Simulation summary

Crystal & Space group & Case & Theory & Remark & Result \\
\hline
SiO$_{2}$ on (001) silicon (model 2) & - & Si atom (bonded to 1 H at 1.53 Å, 1 O at 1.75 Å and 3 Si at 2.34 to 2.53 Å; bonded to the added H; 2.3 Å into the Si from the interface) at a regular Si-Si bond with added H (charge -1; 1.6 Å into the Si from the interface) in a stack & r2SCAN ΔSCF on HSE06 geometries & atoms' shifts narrowly missed their lab check; one small model of the interface; the frozen core made Si's shifts 12% too large in test molecules & XPS binding-energy shift of Si 2p from the same atom's defect-free value -0.96 eV \\
gaseous Rh(MeCp)(C2H4) & - & name: (ethylene)(methylcyclopentadienyl)rhodium & r2SCAN-D4//ωB97X-D3(BJ) & not checked against measurements & first vertical ionization energy 6.67 eV; adiabatic ionization potential 6.43 eV; EA (vertical) 0.59 eV; adiabatic electron affinity 0.97 eV; negative-ion vertical detachment energy 1.32 eV \\
N DB with two Si back bonds near the Si$_{3}$N$_{4}$/(001) Si interface & - & 4.2 angstroms inside the Si$_{3}$N$_{4}$ (amorphous) from interface 2 & HISS & one site in one model; shallow levels aren't counted & equilibrium charge state for any Fermi level position in the Si gap -1 e \\
monoclinic hafnium(IV) oxide & #14 & B$_{Hf}$, charge -1, atom: O with 1 B at 1.36 Å and 2 Hf at 2.15 to 2.23 Å, 1.4 Å from the defect & r2SCAN ΔSCF & such values missed their lab check & O 1s binding energy shift with respect to the corresponding site in the pristine bulk 1.15 eV; O 1s BE shift referenced to the mean over O sites in the pristine host 0.91 eV; initial-state term of ΔE$_{B}$(O 1s) (defective minus perfect crystal, same site) 0.53 eV; screening contribution to the O 1s binding-energy shift with respect to the corresponding site in the pristine crystal 0.62 eV \\
cubic columbium & #229 & stretched along [100], otherwise unconstrained & r2SCAN meta-GGA & past the first instability in r2SCAN & lateral strain ε$_{lat}$ parallel to [010] at 7.5% axial extension -2.3 %; lateral strain ε$_{lat}$ parallel to [010] at 10% axial extension -3.0 %; lateral strain ε$_{lat}$ parallel to [010] at 12.5% axial extension -3.6 %; lateral strain ε$_{lat}$ parallel to [010] at 15% axial extension -4.3 %; lateral strain ε$_{lat}$ parallel to [010] at 17.5% axial extension -5.0 %; lateral strain ε$_{lat}$ parallel to [010] at 18.8% axial extension -5.5 % \\
the aqueous equilibrium [MoF(H2O)5]²⁺ ⇌ [MoF(OH)(H2O)4]⁺ + H⁺ & - & - & r2SCAN-D4/SMD//B3LYP-D4 with no outer waters and a literature proton hydration energy & the same calculation in ωB97M-V/SMD missed its lab check; the method's mean absolute error on like measurements is 4.0 log units & pKa (25 °C) 1.9 \\
triclinic ordered Hf$_{0.5}$Zr$_{0.5}$O$_{2}$ & #2 & Al$_{i}$, atomically ordered alloy & DD-RSH-CAM & this charge state isn't settled & distance between Al and its nearest neighbor O in the +3 charge state 1.76 Å; distance between Al and its nearest neighbor O in the +1 charge state 1.75 Å \\
gaseous (CF3CO)2O & - & name: trifluoroacetic anhydride & ωB97M-V//ωB97X-D3(BJ) & - & first vertical ionization energy 11.95 eV; adiabatic ionization potential 11.17 eV; adiabatic electron affinity 1.22 eV \\
gas-phase ligand exchange Ni(CH2CHCH2)Cp + Al(CH3)3 → Ni(CH3)Cp + Al(CH2CHCH2)(CH3)2 & - & - & ωB97X-D3(BJ) & - & Ni–C bond distance (reacting bond, first reactant) 1.94 Å; Mayer bond order (MBO) of the reactive Ni–C bond in the first reactant 1.96; Hirshfeld charge q_Ni in reactant 1 0.10 e; separation between the Al and C atoms of the second reactant's reacting bond 1.96 Å; Al-C Mayer BO (reacting bond, reactant 2) 1.05; Hirshfeld charge of the aluminum atom in the second reactant 0.59 e \\
HF adsorbed on Ru(0001) precovered with 3.9 CO per nm² & - & 1.02 nm² cell & rev-vdW-DF2 & - & shortest F–Ru bond length between adsorbate and surface 2.38 Å; intra-adsorbate F–H bond length 0.98 Å \\
monoclinic tungstia & #14 & K$_{i}$ & HSE06 hybrid DFT & a lower state may be missing; this method missed its lab check & maximum stable charge state 1 e; lower limit of the stable charge states 0.00 e \\
methylated amorphous SiO$_{2}$ as a model for SiOCH, with 2.8 Si–CH$_{3}$ nm⁻² and 1.4 OH nm⁻² & - & reaction O-H* + RuCpEt(CO)2 → O-Ru(C5H5)(CO)2* + C2H6 (RuCpEt(CO)2 = dicarbonyl(cyclopentadienyl)(ethyl)ruthenium) at a full inhibitor layer of (dimethylamino)trimethylsilane (bound by SiMe3(NMe2) + H* → SiC3H9* + C2H7N; 0.7 per nm²), lateral cell area 1.45 nm², under 10 Pa of gas & transition-state theory on optB88-vdW//r2SCAN+rVV10 & not checked against measurements; a higher saddle may lie on the way; an unconfirmed saddle; one patch of a glass that a learned potential made; the slab may have a lower form; with estimated vibrations & log10(net TOF / s⁻¹) at 150 °C, without competing reactions -24.3; log10(net TOF / s⁻¹) at 250 °C, without competing reactions -19.9; log10(net TOF / s⁻¹) at 350 °C, without competing reactions -16.9 \\
amorphous In-Zn oxide (In:Zn = 1:3) & - & 15 O atoms (those within 4 Å of the defect) at an O vacancy holding two H (charge 0; as two H on metals; the missing O was bonded to 3 In and 1 Zn; nearest metals In at 2.1 Å, Zn at 2.1 Å, In at 2.2 Å, In at 2.6 Å and Zn at 2.9 Å) & r2SCAN meta-GGA & not checked against measurements; a learned potential made the glass & mean initial-state ΔE$_{B}$(O 1s) relative to the same atoms with no defect -0.04 eV \\
Al & Fm-3m & Mo-O pair (Mo on Al's site and interstitial O), 108-site supercell, 2.19 Å apart, sharing no host neighbours, O beside 3 Al & r2SCAN meta-GGA & - & nearest O–Al separation 1.81 Å \\
NH$_{2}$-terminated AlN(0001) with NH$_{3}$ replacing NH$_{2}$ on one in four of the top Al atoms & - & B atom (bonded to 3 F, and to N of the surface) of intact adsorbed BF3, at a coverage of 1.00/nm² & r2SCAN on r2SCAN+rVV10 geometries & the slab has an unscreened polarization field & Bader charge on B in the ground state 2.43 e; final-state Bader charge of B, including the core-hole charge 2.11 e; increase in the adsorbate's Bader electron population with the core hole (an overestimate of the charge transfer) 0.62 \\
P21/c ZrO$_{2}$ with 3.12% of the cations replaced by Sc and 3.12% by Nb & - & relaxed lattice parameters and positions (zero stress), one Zr$_{30}$ScNbO$_{64}$ SQS, no configurational averaging & r2SCAN+rVV10 & - & effective coordination number of O 3.4; d$_{mean}$(O), bond length 2.138 Å \\
homogeneous gas-phase protolytic reaction between Co(CH$_{2}$CHCH$_{2}$)(CO)$_{3}$ and N$_{2}$H$_{4}$ producing Co(NH$_{2}$NH)(CO)$_{3}$ and CH$_{3}$CHCH$_{2}$ & - & - & ωB97X-D3(BJ) & - & ΔS of reaction at 1 bar and 298 K 24.3 J/(mol K); ΔZPE of reaction -3.0 kJ/mol \\
amorphous In-Zn oxide (In:Zn = 2:1) & - & In atom (bonded to 5 O; 3.59 Å from the defect) at interstitial H (charge -1; as H on metal; nearest metals In at 1.9 Å, In at 2.1 Å, In at 3.6 Å, In at 3.7 Å and In at 3.8 Å) & LAK on r2SCAN geometries & such values missed their lab check, which had only other elements; a learned potential made the glass; usually not the lowest form at this charge & ¹¹⁵In quadrupolar coupling constant C_Q 248 MHz \\
surface step CH$_{3}$CH* + O* → CH$_{3}$C* + OH* on the (111) face of molybdenum & - & - & r2SCAN+rVV10//rev-vdW-DF2 & the same calculation in rev-vdW-DF2 missed its lab check & activation barrier with respect to the separately adsorbed reactants 0.74 eV \\
lutetium and niobium co-doped tetragonal-phase HfO$_{2}$ (P42/nmc), at 12.5% and 12.5% of cation sites, respectively & - & relaxed lattice parameters and positions (zero stress), one Hf$_{24}$Lu$_{4}$Nb$_{4}$O$_{64}$ SQS, no configurational averaging & DFT (PBEsol) & not checked against measurements & mean optical dielectric constant 5.28 \\
layered hexagonal polymorph of AlN (kept unbuckled) containing 4.17% calcium in its cation sublattice and 4.17% oxygen in its anion sublattice & - & relaxed lattice parameters and positions (zero stress), one Al$_{46}$Ca$_{2}$N$_{46}$O$_{2}$ SQS, no configurational averaging & r2SCAN+rVV10 & - & volume per cation site 19.87 Å^3; lattice constant ratio (c/a) 1.267 \\
hexagonal tungsten monocarbide & #187 & vacancy-mediated migration of ruthenium, substituting for W, as a complex with a vacant W site & RPBE on r2SCAN geometries & the same calculation in r2SCAN missed its lab check & activation energy for diffusion with a frozen-in vacancy concentration 3.65 eV \\
Au ad-cluster of 4 atoms on Co(0001) & - & no reaction with the surface & r2SCAN+rVV10 & this method missed its lab check; a larger cell may hold a lower, longer shape & energy of the heaped or upright form less the flat-lying form 0.68 eV \\
the gas-phase dissociation SnH(NMe2)2 → SnH(NMe2) + NMe2 & - & - & ωB97M-V//ωB97X-D3(BJ) & not checked against measurements & bond strength (BDE, 0 K) 0.97 eV \\
low-density a-InGaZnO$_{4}$ (ρ = 5.53 g/cm³) & - & Zn atom (bonded to 4 O; 2.38 Å from the defect) at an O vacancy holding two H (charge +2; as one H on metal and a hydroxyl; the missing O was bonded to 1 In and 2 Ga; nearest metals Ga at 1.7 Å, In at 2.2 Å, Ga at 2.5 Å, Zn at 3.0 Å and Ga at 3.5 Å) & r2SCAN meta-GGA & not checked against measurements; a learned potential made the glass; without the cell's charged background, about 0.2 eV higher per unit of positive charge; with the core hole its sign may differ & initial-state Zn 1s binding energy relative to the average for zinc in the defect-free film 0.32 eV; initial-state Zn 1s core-level shift (CLS) from the same atom's binding energy in the pristine structure 0.59 eV \\
gaseous GeH3(NH2) & - & name: aminogermane & binary-encounter-Bethe (BEB) theory on Hartree-Fock orbitals with an ωB97M-V threshold & not checked against measurements & σ$_{max}$ (total electron-impact ionization) 7.13 Å²; electron ionization (EI) cross-section peak energy 68 eV \\
H-free amorphous silicon oxycarbide with 9 at.% C (Si$_{42}$C$_{10}$O$_{64}$ model) & - & one HF molecule, in the ring of 8 Si, 2 C and 6 O forming one cell's limiting constriction, whose centre lies 1.92 Å from the nearest atom of the undistorted network, shortest contact 1.54 Å for H···O & r2SCAN on r2SCAN+rVV10 geometries & not checked against measurements; the glass is a bond-switching model; for the intact gas, which may also react with the glass & permeation energy barrier ΔE$_{perm}$ (top of the easiest pathway through the glass, with the free gas as zero) 1.48 eV; E$_{a}$ for diffusion (highest transition state on the easiest route through the glass vs. the most stable site) 1.87 eV \\
Ir(100) with one top-layer Ir atom replaced by Cu & - & - & rev-vdW-DF2 & this method missed its lab check on pure metals; the real surface reconstructs, unlike this one & E$_{f}$(Cu_Ir) with respect to solid Cu and Ir -0.18 eV; seg. energy (ref. like site at depth 3.8 Å, negative favors this site) -0.71 eV \\
HF attack on a Sc(OH)F(H$_{2}$O)-OSc(OH)$_{2}$(H$_{2}$O) cluster representing Sc$_{2}$O$_{3}$ with Sc–O bond rupture in aqueous medium & - & 3 added explicit waters, c(etchant) = 1 mol/L, via initial addition of the new group to the metal & ωB97M-V/SMD//B3LYP-D4 & this method missed its lab check; the change with temperature is unreliable; the metal has fewer neighbors than in many solids, so may react far more easily than its film; the metal may hold too few waters; ωB97M-V's barriers on metals are below measured ones; forms with a further bridge, which can be much lower, were left out & ΔG‡ at 80 °C (maximum rise in G from the reactants or any prior minimum) 43.8 kJ/mol; log10 of the reaction rate per bond in 1/s from the Eyring equation at 80 °C with 1 M etchant 6.4 \\
GaAs & F-43m & slip by 1/2[1-10] on (111), in the shuffle set, with 10×10²⁰ free electrons per cm³ & r2SCAN meta-GGA & - & magnitude of the slip vector 4.008 Å \\
O at an interstitial site in a-Ga$_{2}$O$_{3}$ & - & site where the 0 charge state forms a peroxide anion, each O coordinated to two Ga, at 1.95 and 2.10 Å for one O and 1.93 and 2.01 Å for the other & r2SCAN meta-GGA & a learned potential made the glass; not checked against measurements, and a related check on crystals missed; one site in one model & transition level (0/2-) above E$_{v}$ 1.08 eV \\
loss of one Br atom from adsorbed Ti(NH$_{2}$)Br to the N/Ti-terminated TiN(100) surface, leaving Ti(NH$_{2}$)* and Br* & - & - & optB88-vdW//rev-vdW-DF2 & this method puts whole depositions too far uphill & ΔE$_{rxn}$ (species adsorbed separately) 1.51 eV \\